Calculated properties

| Formula | Space group | Case | Method | Remark | Result |
|---|---|---|---|---|---|
| Ti<sub>5</sub>Se<sub>4</sub> | I4/m | La incorporated on the Ti sublattice (7-fold site), x_La = 6.67% | HISS | - | electronic DOS in a window of about ±0.4 eV centered on the Fermi energy 0.353 states/eV per atom |
| CeNiGa<sub>6</sub> | P4/mmm | neutral Ni-on-Ga antisite (next to 5 Ga), calculated in a cell of 32 atoms | r2SCAN | - | electronic DOS in a window of about ±0.4 eV centered on the Fermi energy 1.194 states/eV per atom |
| TaNi<sub>5</sub> | F-43m | - | TM | - | electronic DOS in a window of about ±0.4 eV centered on the Fermi energy 0.891 states/eV per atom |
| As<sub>8</sub>Se<sub>3</sub> | R-3m | S incorporated on the Se sublattice (6-fold site), substituted fraction x = 1/12 | r2SCAN | - | electronic DOS in a window of about ±0.4 eV centered on the Fermi energy 0.102 states/eV per atom |
| Sc<sub>2</sub>Ru<sub>12</sub>P<sub>7</sub> | P-6 | S incorporated on the P sublattice (7-fold site), substituted fraction x = 1/14 | BLYP | - | electronic DOS in a window of about ±0.4 eV centered on the Fermi energy 0.484 states/eV per atom |
| BaAg<sub>2</sub>Ge<sub>2</sub> | I4/mmm | Ga incorporated on the Ge sublattice, x_Ga = 10% | AM05 | - | electronic DOS in a window of about ±0.4 eV centered on the Fermi energy 0.390 states/eV per atom |
| Y5S7 | C2/m | neutral S interstitial, 36-atom cell | r2SCAN | - | electronic DOS in a window of about ±0.4 eV centered on the Fermi energy 0.093 states/eV per atom |
| Co<sub>2</sub>AlSi<sub>2</sub> | P-3m1 | Na incorporated on the Si sublattice, x_Na = 8.33% | PBEsol | - | electronic DOS in a window of about ±0.4 eV centered on the Fermi energy 0.483 states/eV per atom |
| Cs<sub>2</sub>NbI<sub>6</sub> | Fm-3m | - | LDA | - | electronic DOS in a window of about ±0.4 eV centered on the Fermi energy 0.680 states/eV per atom |
| YRh<sub>2</sub>NiB | P2/m | Cu incorporated on the Ni sublattice, substituted fraction x = 1/6 | r2SCAN | - | electronic DOS in a window of about ±0.4 eV centered on the Fermi energy 0.267 states/eV per atom |
| Mn<sub>2</sub>Pd<sub>5</sub>Sb | Pbam | - | vdW-DF2 | - | electronic DOS in a window of about ±0.4 eV centered on the Fermi energy 0.523 states/eV per atom; maximum site-projected spin moment 3.900 μB |
| TaTi5C4Si2 | P-3m1 | neutral Si vacancy, 48-atom cell | PBEsol | - | electronic DOS in a window of about ±0.4 eV centered on the Fermi energy 0.372 states/eV per atom |
| La<sub>2</sub>Zn<sub>3</sub>Ge | Pmm2 | Cd incorporated on the Zn sublattice (next to 2 Ge and 1 Zn), substituted fraction x = 1/12 | HSE06 | - | electronic DOS in a window of about ±0.4 eV centered on the Fermi energy 0.629 states/eV per atom |
| Sc<sub>3</sub>S<sub>4</sub> | P-1 | Te incorporated on the S sublattice (5-fold site), substituted fraction x = 1/16 | r²SCAN+D3(BJ) | - | electronic DOS in a window of about ±0.4 eV centered on the Fermi energy 0.321 states/eV per atom |
| SrAgZn | P-62m | - | PBEsol | - | electronic DOS in a window of about ±0.4 eV centered on the Fermi energy 0.614 states/eV per atom |
| LaAg3Al | I4mm | In substituting for Al, 1 in 5 | BEEF-vdW | - | electronic DOS in a window of about ±0.4 eV centered on the Fermi energy 0.757 states/eV per atom |
| Fe<sub>7</sub>Al<sub>4</sub>Ge<sub>6</sub> | Im-3m | Si incorporated on the Al sublattice, substituted fraction x = 1/8 | PBEsol | - | electronic DOS in a window of about ±0.4 eV centered on the Fermi energy 0.609 states/eV per atom; spin polarization near the Fermi level -63.09 %; total spin moment per cell 16.43 μB; maximum site-projected spin moment 1.667 μB |
| Sc3RhCu2 | P-3m1 | - | optB88-vdW | - | electronic DOS in a window of about ±0.4 eV centered on the Fermi energy 0.723 states/eV per atom |
| Ti<sub>3</sub>SiO | Cmcm | Ge incorporated on the Si sublattice, substituted fraction x = 1/6 | HSE06 | - | electronic DOS in a window of about ±0.4 eV centered on the Fermi energy 0.305 states/eV per atom |
| Ag<sub>2</sub>ZnAsS<sub>4</sub> | I-4 | Si incorporated on the As sublattice, substituted fraction x = 1/4 | LDA | doubtful: the cells may differ in a second way, such as a distortion that only some of them made, so their differences needn't come from the stated change | electronic DOS in a window of about ±0.4 eV centered on the Fermi energy 0.184 states/eV per atom |
| Ti2PtCuAl2 | P-6m2 | Hf substituting for Ti, 1 in 16 | LDA | doubtful: the cells may differ in a second way, such as a distortion that only some of them made, so their differences needn't come from the stated change | electronic DOS in a window of about ±0.4 eV centered on the Fermi energy 0.723 states/eV per atom |
| TaTi<sub>3</sub>C<sub>4</sub> | Pm-3m | neutral C self-interstitial, calculated in a cell of 32 atoms | r2SCAN | - | electronic DOS in a window of about ±0.4 eV centered on the Fermi energy 0.245 states/eV per atom |
| Hf<sub>6</sub>C<sub>5</sub> | R-3m | Nb incorporated on the Hf sublattice (site 2 of 3), substituted fraction x = 1/18 | PBEsol | - | electronic DOS in a window of about ±0.4 eV centered on the Fermi energy 0.382 states/eV per atom |
| HfPdCu | P4/nmm | neutral vacancy on the Cu sublattice, calculated in a cell of 24 atoms | HSE06 | - | electronic DOS in a window of about ±0.4 eV centered on the Fermi energy 0.291 states/eV per atom |